Computed values

crystal & symmetry & case & functional & remark & total spin moment m$_{s}$ of the cell [μB] & highest spin moment of any atom [μB] \\
\hline
magnesium aluminium hydride & - & neutral Vac$_{\mathrm{Al}}$ in a sheet, 44-atom supercell & SCAN & - & 3 & 0.370 \\
CdSeTeZn & P3m1 & neutral Cd$_{\mathrm{Te}}$, 36-atom supercell & DFT-LDA & doubtful: the moment doesn't fit the electron count, so bands are partly filled on this k-mesh & 0.918 & 0.056 \\
In7As2Sb5 & R3m & Pb substituting for In (site 4 of 7), 4.76% Pb & DFT (PBE) & doubtful & 0.097 & 0.010 \\
H$_{3}$KV & Pm$\bar{3}$m & Cr$_{\mathrm{V}}$, substitution level 1/8 & RPBE & - & 1 & 3.448 \\
Ge$_{5}$Si$_{9}$ & P1 & neutral Vac$_{\mathrm{Ge}}$ (site 1 of 5), 28-atom supercell & HSE06 hybrid DFT & doubtful: the k-mesh, or the interpolation on it, may be too coarse & 0.000 & 0.000 \\
ScAl2N3 & No. 186 & substitutional Hg on the Sc site, site fraction 1/6 & AM05 & - & 1 & 0.237 \\
AgInCr4Se8 & F-43m & neutral Se vacancy (next to 3 Cr and 1 In), 28-atom cell & DFT (PBEsol) & - & 23.99 & 2.843 \\
ScHF2 & P4/mmm & O substituting for F, 6.25% O & DFT (PBEsol) & - & 1 & 0.228 \\
MgCr2S4 & Fd-3m & Pd substituting for Cr, 25% Pd & DFT (PBEsol) & doubtful: the moment doesn't fit the electron count, so bands are partly filled on this k-mesh & 8.308 & 2.784 \\
InGaAsSb & R3m & Ti substituting for In, 1 in 7 & HSEsol & doubtful & 1 & 0.044 \\
AlCu$_{2}$GaO$_{4}$ & C2/m & neutral H$_{\mathrm{i}}$, biaxial ε$_{∥}$ = +2.4% on (10$\bar{1}$0), 32 atoms/cell & PBE+rVV10L & doubtful & 0.127 & 0.029 \\
CLi & Immm & neutral Vac$_{\mathrm{Li}}$, 32-atom supercell & DFT (PBE) & - & 0.999 & 0.079 \\